First-principles data

an O vacancy with added S near the interface of amorphous HfO2 on amorphous InGaZnO4, 0.8 Å into the amorphous InGaZnO4 from interface 1 by DFT-HSE06 (remark: one site in one model; a nearby site is lower; a lower state of another sort isn't counted; includes a wider rearrangement of the stack; a lower structure may be missing; not checked against measurements) -> sulfur binding energy (positive when bound, relative to the free atom) for a charge-conserving reaction at q = +2 2.50 eV, energy required to remove the S atom to a free atom, with the Fermi level at the CBM of amorphous InGaZnO4 2.55 eV
vacant O site in amorphous In–Zn oxide (In:Zn = 1:5), mean across sites by DFT-r2SCAN (remark: a learned potential made the glass; not checked against measurements; the RPA puts such levels lower in energy; some of its traps are shallow in r2SCAN, and may ionise in a larger cell) -> (2+/0) defect level below the bottom of the conduction band -0.61 eV, +2/0 defect level depth below the conduction band edge (positive = below E_C), after any hop to a lower-energy site in each charge state -0.69 eV, +2/0 transition level below the conduction band, with both charges kept at one site -0.39 eV
amorphous Al2O3 with 7.2 OH per nm², C atom (bonded to 2 N, and to Al of the surface) of intact adsorbed 1,3-dimethylimidazol-2-ylidene, coverage 0.90 per nm² by r²SCAN+rVV10 (remark: one small patch, and a learned potential made the glass; the surface is metastable, as it has a lower form) -> r(C-N) 1.36 Å, d(C–Al_surf) 2.09 Å, perpendicular height above the outermost heavy atom of the adsorbate-free substrate 0.3 Å
amorphous 5:1:6 indium-gallium-zinc oxide, O atom (bonded to 1 In, 1 Ga and 1 Zn at 1.84 to 2.15 Å), pristine structure from quench run 1 by r²SCAN with semicore states (remark: such values missed their lab check; a learned potential made the glass) -> ¹⁷O C_Q 5.17 MHz
a free-standing (111) film of 5 cation layers cut from polar orthorhombic (Pca21) ZrO2, polar axis c, with 3 H2O taken up on each face per 46 Å² cell by r²SCAN+rVV10 (remark: not checked against measurements) -> cation sublattice layer spacing L1–L2 (L1 at the positive face of the polarization P) 3.002 Å, cation sublattice layer spacing L2–L3 (L1 at the positive face of the polarization P) 2.993 Å, cation sublattice layer spacing L3–L4 (L1 at the positive face of the polarization P) 2.985 Å, cation sublattice layer spacing L4–L5 (L1 at the positive face of the polarization P) 2.976 Å
reaction AlCpCl2* → AlCl2* + (Cp)* on Al-terminated RuAl(100) by optB88-vdW//rev-vdW-DF2 (remark: the same calculation in rev-vdW-DF2 missed its lab check; the saddle has no imaginary mode on a rigid slab; close to its periodic image, so may depend on the cell's size; the saddle is mainly another motion than the bond's breaking) -> energy barrier for the surface reaction from the adsorbed initial state 0.75 eV, transition-state energy relative to the gas-phase reactant -1.83 eV
zinc-blende SiGe in F-43m, P on Ge's site next to a vacancy of Si, an ordered alloy, in its lowest form at each charge by DFT-r2SCAN (remark: the spin is unsure; not checked against measurements) -> (0/1-) defect level above the top of the valence band 0.29 eV, pressure coefficient of the (0/-1) charge transition level with respect to the valence band edge -3 meV/GPa, pressure coefficient of E_C − ε(0/-1) -15 meV/GPa
rutile SnO2, In atom occupying a Sn lattice site, charge state -1, free-carrier scattering neglected, defect concentration 1 × 10²⁰ cm⁻³, directionally averaged by HSE06 (partly with r²SCAN force constants) + T-matrix and Boltzmann transport (remark: the same calculation in r2SCAN missed its lab check on dopants that give free carriers; the defect's scattering is probably a little low) -> reduction in lattice thermal conductivity at 300 K 6.0 %, increase in inverse thermal conductivity at 300 K 1.3 m K/kW
Co in Fm-3m, No. 225, C at a vacancy trap site, ferromagnetic state, C–Co coordination number 5 by RPBE (remark: not checked against measurements) -> E_b of interstitial C to the vacancy (no ZPE, E_b > 0 for attraction) 0.13 eV, ZPE-corrected binding energy of interstitial carbon to the vacancy (positive for attraction) 0.14 eV
the reaction 28 TiAl(s) + Al(C2H5)3(g) → 29/2 TiAl2(s) + 15/2 TiH2(s) + 6 TiC(s) by optB88-vdW//rev-vdW-DF2 (remark: this method missed its lab check, putting depositions too far uphill) -> reaction energy (electronic) -17.31 eV, reaction free energy at 200 °C with each gas at 1 bar -15.91 eV, reaction free energy at 300 °C with each gas at 1 bar -15.38 eV, reaction free energy at 400 °C with each gas at 1 bar -14.88 eV
gas-phase reaction BH → B + H by PBE0-D3(BJ) (remark: not checked against measurements) -> bond strength as the dissociation enthalpy at T = 298 K 330.2 kJ/mol, molar reaction entropy Δ_rS_m at 298 K and 1 bar 96 J/(mol K)
Ru (10-10), bare, reaction BuSH → SBu* + H* (by S-H scission; BuSH = butanethiol), 0.92 nm² slab cell, gas phase at 10 Pa by transition-state theory on optB88-vdW//r²SCAN+rVV10 (remark: r2SCAN+rVV10 missed its lab check on sticking probabilities; an upper limit; its electronic state is in doubt; no saddle was found; r2SCAN+rVV10's magnetism here may be an artefact) -> base-10 logarithm of the per-site net rate in s⁻¹ at 150 °C, assuming no competing reactions 4.4, base-10 logarithm of the per-site net rate in s⁻¹ at 250 °C, assuming no competing reactions 4.4, base-10 logarithm of the per-site net rate in s⁻¹ at 350 °C, assuming no competing reactions 4.3, base-10 logarithm of the per-site net rate in s⁻¹ at 450 °C, assuming no competing reactions 4.3
a-Ga-Zn-O (cation ratio Ga:Zn = 1:2), O atom (bonded to 1 Ga and 2 Zn; 2.86 Å from the defect) at an O vacancy holding one H (charge +1; as H on metal; the missing O was bonded to 4 Zn; nearest metals Zn at 1.8 Å, Zn at 2.0 Å, Zn at 2.5 Å, Zn at 3.0 Å and Ga at 3.0 Å) by DFT-r2SCAN (remark: such values missed their lab check; a learned potential made the glass) -> ¹⁷O C_Q 5.30 MHz, EFG asymmetry parameter η 0.29
gaseous SnH2(NCMe), name: (acetonitrile)dihydridotin by binary-encounter-Bethe (BEB) theory on Hartree-Fock orbitals with an ωB97M-V threshold (remark: not checked against measurements) -> total electron-impact ionization cross section at 50 eV 11.5 Å², total electron-impact ionization cross section at 70 eV 11.6 Å², total electron-impact ionization cross section at 100 eV 10.8 Å², total electron-impact ionization cross section at 200 eV 8.13 Å², total electron-impact ionization cross section at 500 eV 4.61 Å², total electron-impact ionization cross section at 1000 eV 2.76 Å²
SiF overlayer on Ir(211), in-plane cell area 1.09 nm² by rev-vdW-DF2 (remark: at best metastable in rev-vdW-DF2) -> electron work function at a surface coverage of 11.9 nm⁻² 6.19 eV, average QTAIM (Bader) charge per adsorbate at 11.9 nm⁻² 0.93 e
reaction Ta(N(CH3)2)3(NH3)* → Ta(N(CH3)2)3* + NH3* on N-terminated ε-TaN(10-11) by harmonic transition-state theory on r²SCAN+rVV10//rev-vdW-DF2 (remark: the same calculation in rev-vdW-DF2 missed its lab check on barriers) -> base-10 logarithm of the forward reaction rate constant in s⁻¹ at 200 °C 7.2, base-10 logarithm of the forward reaction rate constant in s⁻¹ at 300 °C 8.4, base-10 logarithm of the forward reaction rate constant in s⁻¹ at 400 °C 9.3, common logarithm of the rate constant of the back reaction in s⁻¹ per site, at 300 °C and unit coverages -2.8
β-Ga2O3, C atom occupying a Ga lattice site, at the 4i position with 4 O nearest neighbours at 1.85 Å on average by r²SCAN with HSE06 band edges + a hydrogenic model with r²SCAN's band mass (remark: the host's gap may be too narrow; this method missed its lab check) -> (1+/0) defect level above the top of the valence band 4.17 eV, (1+/0) defect level below the bottom of the conduction band 0.03 eV
BO* + * → B* + O* on Ni/Si-terminated NiSi(111), with * a surface site by r²SCAN+rVV10//rev-vdW-DF2 (remark: not checked against measurements) -> reaction energy for separately adsorbed reactants and products -0.05 eV
wurtzite AlN in P6_3mc, No. 186, Li–B defect pair (Li_Al–B_Al), minimum-energy configuration at every charge state by DFT-HSE06 (remark: not checked against measurements) -> relaxation volume for q = -1, E_F at the VBM -6.0 Å³, relaxation volume (charge state -1, electron reservoir at the CBM) -13.0 Å³, dΔE_f/dε for (001) in-plane biaxial strain (positive in tension), q = -1, ε_F = 0 at the VBM -5 meV/%, rate of change of the formation energy with uniaxial-stress tensile strain along [100], q = -1, Fermi energy at the valence band edge, lowest value over orientations -24 meV/%, upper limit over orientations of the formation energy vs. tensile strain slope, uniaxial stress along [100], charge -1, Fermi energy at the valence band edge 14 meV/%
gas-phase reaction CoO → Co + O by CCSD(T)//PBE0-D3(BJ) (remark: not checked against measurements; a large T1 diagnostic; the program warned about an electronic state) -> heat of reaction, ΔH, at 298 K 376.3 kJ/mol
B4 ZnO, Sb atom occupying a Zn lattice site, charge +2, spin 1/2, about C3v symmetry, nucleus: O with 1 Sb at 1.99 Å and 3 Zn at 2.08 to 2.10 Å, 1.99 Å from the atom with the most spin, mean of 3 alike by DFT-HSE06 (remark: this charge is never the stable one) -> ¹⁷O principal hyperfine coupling constant (smallest in magnitude) -104 MHz, oxygen-17 hyperfine interaction tensor eigenvalue with the middle absolute value -105 MHz, ¹⁷O A-tensor eigenvalue of largest magnitude -180 MHz, core-polarization contribution to the ¹⁷O isotropic hyperfine coupling constant 18.4 MHz
amorphous 3:1:2 indium-gallium-zinc oxide, O atom (bonded to 2 In, 1 Ga and 1 Zn; 3.30 Å from the defect) at an O vacancy holding one H (charge -1; as H on metal; the missing O was bonded to 3 In and 1 Zn; nearest metals In at 1.7 Å, In at 2.1 Å, In at 2.5 Å, In at 2.7 Å and Zn at 3.7 Å) by DFT-r2SCAN (remark: not checked against measurements; a learned potential made the glass; it may ionize in a larger cell; metals trap two of the electrons, and in HSE06 such forms are almost never as stable as charge +1; without the cell's charged background, about 0.2 eV higher per unit of positive charge; with the core hole its sign may differ) -> initial-state chemical shift of the O 1s binding energy from its mean in the defect-free film -0.22 eV, change in the atom's initial-state O 1s binding energy on introducing the defect 0.01 eV
InGaZnO4 (R3m) with Nb on 6.25% of the Ga sites (7.7×10²⁰ cm⁻³), crystal with Ga and Zn in separate layers, periodic array of neutral dopants, at the undoped r2SCAN lattice, site symmetry m, no spin-orbit coupling by TASK on r²SCAN geometries (remark: the same calculation in HSE06 missed its lab check; another form is close in energy, and other methods may prefer it) -> computed bandgap shift of the undoped host with the same number of added electrons and a uniform compensating background -0.023 eV, shift of the absorption edge to higher energy in the dopant-free host with the same number of extra electrons in jellium 0.906 eV, electron optical effective mass (undoped host, same electron concentration, jellium background) 0.399 m0, Drude plasma frequency of the pristine host with the same electron concentration and a uniform compensating background 1.63 eV
PdMgY in P-62m, No. 189, r²SCAN geometry by LAK -> Sharvin conductance per unit area through the (0001) plane 0.587 ×10¹⁵ S/m², Sharvin conductance per unit area through the (10-10) plane 0.329 ×10¹⁵ S/m², Sharvin conductance per unit area through the (11-20) plane 0.327 ×10¹⁵ S/m², Sharvin conductance per unit area through the (10-11) plane 0.552 ×10¹⁵ S/m²